| formula | space group | case | observed | theory | remark | result |
|---|---|---|---|---|---|---|
| KMgSb | P4/nmm | -4.5% biaxial strain parallel to (110) | - | DFT (LDA) | doubtful | mean high-frequency relative permittivity 7.772; long-wavelength index of refraction (isotropic average) 2.788 |
| TiSiO4 | Cmmm | at the lattice parameters of SnSiO4 | - | DFT (LDA) | doubtful | mean high-frequency relative permittivity 5.966; long-wavelength index of refraction (isotropic average) 2.442 |
| BaSrZrSnO6 | P4/nmm | - | - | DFT-PBEsol | - | mean high-frequency relative permittivity 4.513; long-wavelength index of refraction (isotropic average) 2.124; extraordinary minus ordinary refractive index -0.001 |
| ordered Ga0.25Al0.75As | Amm2 | ε_[100] = +3%, uniaxial | - | DFT-PBEsol | doubtful: the k-mesh, or the interpolation on it, may be too coarse | mean high-frequency relative permittivity 10.73 |
| CsCl-type TlI | Pm-3m | - | refractive index 2.78 (CsCl type, at 589 nm, approximate); TlI (Cmcm): electronic permittivity 7.7 (square of refractive index, labelled sodium D line) | DFT-PBEsol | - | mean high-frequency relative permittivity 7.703; long-wavelength index of refraction (isotropic average) 2.776; extraordinary minus ordinary refractive index 0.000 |
| ZrO2 | P42/nmc | - | electronic permittivity 4.9 (tetragonal, average over directions); ZrO2 (baddeleyite, P21/c): size of the birefringence 0.07 (greatest minus least index); ZrO2 (tetragonal, P42/nmc): refractive index 2.05 (film, visible region, approximate) | DFT (LDA) | - | mean high-frequency relative permittivity 5.578; long-wavelength index of refraction (isotropic average) 2.362; extraordinary minus ordinary refractive index -0.128 |
| monoclinic Na2CO3 | - | +2.4% biaxial strain parallel to (001) | unstrained Na2CO3 (C2/m): refractive index 1.535 (powder) | DFT-PBE | - | mean high-frequency relative permittivity 2.315; long-wavelength index of refraction (isotropic average) 1.522 |
| zinc-blende CdS | F-43m | - | electronic permittivity 5.27 (zincblende), refractive index 2.5 (hawleyite, at 589 nm) | RPBE+D3 | doubtful | mean high-frequency relative permittivity 5.952; long-wavelength index of refraction (isotropic average) 2.440 |
| InGaAlN3 | P3m1 | - | - | DFT-PBE | doubtful | mean high-frequency relative permittivity 7.225; long-wavelength index of refraction (isotropic average) 2.688 |
| zinc-blende GaN | F-43m | - | electronic permittivity 5.35 (zinc blende, single crystal, 300 K), refractive index 2.5 (zincblende, at 413 nm) | DFT-PBEsol | - | mean high-frequency relative permittivity 6.195; long-wavelength index of refraction (isotropic average) 2.489; extraordinary minus ordinary refractive index 0.000 |
| alpha-HgI2 | - | +1.2% biaxial strain parallel to (001) | unstrained HgI2 (P42/nmc): refractive index 2.5 (at 589 nm) | PBE+D3(BJ) | doubtful | mean high-frequency relative permittivity 6.407; long-wavelength index of refraction (isotropic average) 2.531 |
| chalcopyrite AgAlTe2 | - | ε_[100] = +1.5%, uniaxial | - | DFT (LDA) | doubtful | mean high-frequency relative permittivity 9.281; long-wavelength index of refraction (isotropic average) 3.046 |